## Co2V2O7 in C2/m, (110) surface, 9.8 Å film
GGA-PBEsol results
net magnetic moment: 0.55 μB per atom

## monoclinic As2O3 in C2, monoclinic
HISS results
calculated widest gap near the Fermi level: 5.115 eV
calculated gap between filled and empty levels: 5.115 eV
measured: As2O3 (monoclinic, P21/c): band gap 4.0 eV

## tetragonal AsW(110) surface in I41md, tetragonal, 5.9-Å-thick slab
GGA-PBEsol results
surface energy: 1.50 J/m²

## Co2Ni5RuGe2Si6 in P1
HSE results
remark: doubtful: it includes the strain energy of another functional's geometry
formation energy: -0.39 eV per atom

## BaMgBiF in P4/nmm, (100) surface, 13.9 Å film
GGA-PBEsol results
electron affinity: 2.43 eV

## cubic In7Pd3 in Im-3m, cubic, Cd substitutional on In (Cd_{In}) (4-fold site), on 1 of 28 sublattice sites
r2SCAN+rVV10 results
remark: doubtful
density of states within about 0.4 eV of the Fermi level: 0.242 states/eV per atom

## rhombohedral Ir3O8Ru in R-3, rhombohedral, neutral O vacancy (V_{O}) (next to 2 Ir and 1 Ru), calculated in a cell of 24 atoms
r²SCAN results
mean outward shift of the defect site's first shell of neighbours: -0.023 Å
largest shift of a host atom: 0.075 Å

## monoclinic Al6P5Sb(100) surface in C2, monoclinic, 5.9-Å-thick slab
BEEF-vdW results
calculated band gap: 0.28 eV

## orthorhombic BiSn2Sr2(110) surface in Cmmm, orthorhombic, 4.4-Å-thick slab
r²SCAN results
density of states within about 0.2 eV of the Fermi level: 1.147 states/eV per atom

## monoclinic C2Sc2V(010) surface in C2/c, monoclinic, 9.7-Å-thick slab
r²SCAN results
mean distance to the nearest neighbour: 2.078 Å
distance between the film's outermost nuclei: 9.328 Å
shortest distance between two atoms: 1.940 Å

## Sr4Ca4Si3Ge in I4mm
GGA-PBEsol results
bulk modulus: 34 GPa

## hexagonal B4CaNb(11-20) surface in P6/mmm, hexagonal, 7.7-Å-thick slab
SOGGA results
work function: 3.47 eV

## tetragonal MnNiZn6 in P4/mmm, tetragonal
rev-vdW-DF2 results
density of states within about 0.4 eV of the Fermi level: 0.405 states/eV per atom
spin polarisation near the Fermi level: -10.16 %
largest spin moment on one atom: 2.785 μB

## tetragonal Cs4O4Rh(100) surface in I4/m, tetragonal, 12.9-Å-thick slab
GGA-PBEsol results
remark: not the ground state
calculated band gap: 0.27 eV

## TaNb2Si2 in P4/mbm, (100) surface, 13.4 Å film
PET-OMat-S (machine-learned potential) results
surface energy: 2.44 J/m²

## tetragonal Ga2Rh2Sr in I4/mmm, tetragonal
r²SCAN results
volume: 19.2 Å³ per atom

## SrIrZnSn in R3m, (11-20) surface, 6.6 Å film
GGA-PBEsol results
surface energy: 1.03 J/m²

## tetragonal Ag3Cu2(101) surface in P4/nmm, tetragonal, 8.4-Å-thick slab
AM05 results
work function: 4.13 eV

## monoclinic Ag2PRbS2Se2 in C2, monoclinic, neutral Se-on-S antisite (Se_{S}), vs. pure elements, 32 atoms/cell
GGA-PBEsol results
formation energy: 0.31 eV

## tetragonal Cr8MoNb2V in P-4m2, tetragonal
GGA-PBEsol results
density of states within about 0.4 eV of the Fermi level: 1.249 states/eV per atom
energy of mixing from NbVCr4 and NbMoCr4 in the F-43m structure: 0.394 meV/atom

## tetragonal O2TeU2(101) surface in I4/mmm, tetragonal, 3.7-Å-thick slab
GGA-PBEsol results
remark: doubtful
density of states within about 0.2 eV of the Fermi level: 2.055 states/eV per atom
spin polarisation near the Fermi level: 97.13 %

## Ta3B2 in P4/mbm, (101) surface, 4.3 Å film
HSE results
density of states within about 0.2 eV of the Fermi level: 0.480 states/eV per atom

## MnIr3 in I4/mmm, neutral Ir vacancy (site 2 of 2), 32-atom cell, Mn-rich
SOGGA results
remark: doubtful: it includes the strain energy of another functional's geometry
formation energy: 2.77 eV

## trigonal BrRhTe in P3m1, trigonal, Pd substitutional on Rh (Pd_{Rh}), on 1 of 9 sublattice sites
rVV10 results
substitution energy: 0.39 eV

## triclinic C4N4Nb5Zr3 in P1, triclinic, neutral Zr vacancy (V_{Zr}) (next to 4 C and 2 N), vs. pure elements, 32 atoms/cell
rev-vdW-DF2 results
remark: doubtful: it includes the strain energy of another functional's geometry
formation energy: 5.41 eV

## hexagonal Al3Co2Ti3(10-10) surface in P-62m, hexagonal, 17.4-Å-thick slab
WC results
work function: 3.66 eV

## monoclinic As2In5NP2(010) surface in Cm, monoclinic, 4.1-Å-thick slab
GGA-PBEsol results
surface energy: 0.50 J/m²

## cubic GaNi2Sc(110) surface in Fm-3m, cubic, 4.2-Å-thick slab
r²SCAN results
density of states within about 0.2 eV of the Fermi level: 0.614 states/eV per atom

## monoclinic Al2InN7Sc4 in Cm, monoclinic
WC results
calculated widest gap near the Fermi level: 0.870 eV
calculated gap between filled and empty levels: 0.870 eV

## orthorhombic MgTe2Zn(010) surface in Pna21, orthorhombic, 13.3-Å-thick slab
PBEsol+D3(BJ) results
ionization potential: 5.54 eV

## Mn2NiO8 in P-3, sheet, 3 layers
HISS results
largest spin moment on one atom: 1.674 μB

## tetragonal BW2 in I4/mcm, tetragonal, Y substitutional on W (Y_{W}), on 1 of 16 sublattice sites
GGA-PBEsol results
density of states within about 0.4 eV of the Fermi level: 0.508 states/eV per atom